{"compound": "Sr16YCo7Nb8O48", "space_group": "Fm-3m", "system": "(110) surface, no spin", "method": "r²SCAN+U", "remark": "may be polar", "specific surface energy [J/m2]": 1.91}
{"compound": "C15 HfNi2", "space_group": "Fd-3m", "system": "(210) surface, no spin", "method": "r2SCAN", "specific surface energy [J/m2]": 2.39}
{"compound": "Hf3Se2", "space_group": "P63/mmc", "system": "(10-12) surface", "method": "r²SCAN+D4", "specific surface energy [J/m2]": 1.71}
{"compound": "YCoNi", "space_group": "Imma, No. 74", "system": "(211) surface plane", "method": "r2SCAN", "specific surface energy [J/m2]": 1.57}